Within HSE06, hexagonal TiAgAl in P63/mmc, hexagonal is found to have an atomic volume of 16.5 Å³/atom.
orthorhombic V2FeIr3 in Cmmm, orthorhombic was studied in PBEsol, where its vL (polycrystal) equals 5.658 km s⁻¹, its polycrystalline shear wave velocity equals 3.222 km s⁻¹ and its Debye temperature derived from elastic moduli equals 453.3 K.
Within rev-vdW-DF2, monoclinic CuNb2Se6 in C2/m, monoclinic is found to have an atomic volume of 21.9 Å³/atom.
Within PBEsol, tetragonal RhPd8 in I4/mmm, tetragonal (+1.5% biaxial strain in the (001) plane) is found to have an electronic DOS in a window of about ±0.2 eV centered on the Fermi energy of 2.161 states/eV per atom, an E_strain of 3.208 meV per atom and an average in-plane normal stress (+ tensile, − compressive) of 2.406 GPa.
Within r2SCAN+D3(BJ), C18H4Cl4As4S4 in P-1 (at 1 GPa) is found to have a lowest optical-branch frequency at the BZ center (negative for an imaginary mode) of 38.25 cm-1.
Within PBEsol, hexagonal Y3MnAl3SiGe in P-6, hexagonal (spins alternating (10-10) planes) is found to have a computed E_gap of 0.00 eV.
As measured, NbS2 (2H, P63/mmc) has a band gap of 0 eV (a metal, no gap). 1T-NbS2 in P-3m1 was studied in HSE06, where its computed E_gap equals 0.00 eV.
Pb2Cd2SSe3 in Cm (at 4.5 GPa) was studied in r2SCAN, where its atomic volume equals 23.9 Å³/atom.
CdAlCl5 in Immm was studied in HSE06, where its computed E_gap equals 2.94 eV.
Within GLLB-SC, trigonal InAl5N6 in P3m1, trigonal (-3% biaxial strain in the (0001) plane, other dimensions held) is found to have an average electron effective mass of 0.53 m_0.
Measurements on Cu6SnMoS8 (hemusite) at ambient pressure find a density of 4.47 g/cm³. Within HSE06, hemusite (Cu6SnMoS8) (at 6 GPa) is found to have a lattice parameter a of 10.57 angstrom, a density ρ of 4.790 g/cm^3, an average nearest-neighbor distance of 2.254 angstrom, a minimum first-shell distance around S of 2.234 angstrom, a maximum first-shell S–neighbour separation r_max of 2.375 angstrom and a dilatation ΔV/V of -8.176 %.
trigonal Sn2PtSe6 in P-3m1, trigonal was studied in BEEF-vdW (remark: doubtful: the gap is so narrow that the bands may be inverted), where its average electron effective mass equals 0.41 m_0.
Within LDA, Zn2Si2PSb2As in C2 is found to have a computed E_gap of 0.34 eV.
monoclinic Cu3AgGa2Al2Te8 in C2, monoclinic was studied in PBEsol, where its computed direct band gap equals 0.178 eV.
Within r2SCAN, monoclinic Pd2Ga in C2/m, monoclinic is found to have a bulk modulus of 160 GPa.
Within HSEsol, tetragonal Sc3Ni2Hg in P4/mmm, tetragonal is found to have an atomic volume of 17.1 Å³/atom.
TaNb2N3 in Immm was studied in SevenNet-l3i5 (machine-learned potential), where its atomic volume equals 11.0 Å³/atom.
Within HSE06+D3(BJ), triclinic C16H22Br6F2N2Sn in P-1, triclinic (remark: doubtful: the cell isn't fully relaxed) is found to have an E_form of -0.36 eV per atom.
As measured, SnS2 (CdI2 type (C6), P-3m1) has a smallest direct gap of 2.88 eV (direct transition, optical absorption). Within HSE06+D3(BJ), hexagonal SnS2 in P-6m2, hexagonal is found to have a computed direct band gap of 1.428 eV and a median ħω of optical transitions of 6.362 eV.
tetragonal Al2SSe2 in I41md, tetragonal was studied in PBEsol, where its E_form equals -0.86 eV per atom.
Within BEEF-vdW, AgAlSeSO8 in C2/m (C2/m order with 100% unlike pairs) (remark: doubtful) is found to have a directionally averaged hole effective mass (harmonic mean) of 7.723 m_0.
rhombohedral Sb4Se3 in R-3m, rhombohedral (+3% biaxial strain in the (0001) plane, other dimensions held) was studied in TASK, where its computed E_gap equals 0.00 eV.
Within HISS+SOC, Ca2Pt4AgSb3 in P-4m2 (remark: doubtful) is found to have an electronic DOS in a window of about ±0.2 eV centered on the Fermi energy of 0.295 states/eV per atom.
Hf3Al in Pm-3n was studied in SG4, where its atomic volume equals 20.0 Å³/atom.
orthorhombic Cs3RbOI2 in Immm, orthorhombic was studied in LDA, where its atomic volume equals 40.3 Å³/atom.
In the lab, unstrained ZnSe (F-43m) shows an electron mass of 0.16 m_e (zone-centre band edge, estimated for 0 K). rhombohedral ZnSe in R3m, rhombohedral (+1% biaxial strain in the (0001) plane) was studied in PBEsol, where its average electron effective mass equals 0.09 m_0.
Within HSE06, orthorhombic KCr2F7 in Cmmm, orthorhombic (remark: not the ground state) is found to have a largest on-site spin moment of 2.591 Bohr magnetons.
Within PBEsol, tetragonal Cs3O4F in I4/mmm, tetragonal (at 2 GPa) is found to have an electronic DOS in a window of about ±0.2 eV centered on the Fermi energy of 1.274 states/eV per atom.
Within HSE06, monoclinic Hg2Sn2AsSb3 in Cm, monoclinic (remark: doubtful: it includes the strain energy of another functional's geometry) is found to have an energy per atom referenced to the C2 atomic arrangement of 36.54 meV per atom.
Within PBEsol, monoclinic PbSi6CGe6 in Cm, monoclinic (-0.5% biaxial strain in the (001) plane) is found to have an E_strain of 0.581 meV per atom and an average in-plane normal stress (+ tensile, − compressive) of -0.880 GPa.
Mn3As in P6322 was studied in WC (remark: not the ground state), where its magnetization M equals 1.50 Bohr magnetons per atom.
Within r2SCAN, orthorhombic VMnIrRh in Pmmm, orthorhombic (+3% biaxial strain in the (001) plane) (remark: doubtful) is found to have an electronic DOS in a window of about ±0.2 eV centered on the Fermi energy of 0.974 states/eV per atom, an avg. Fermi velocity vF of 3.433 10⁵ m/s, a spin polarization near the Fermi level of -20.84 %, a largest on-site spin moment of 3.516 Bohr magnetons, an orbital magnetic moment of the most magnetic element of 0.023 Bohr magnetons and an E_strain of 21.80 meV per atom.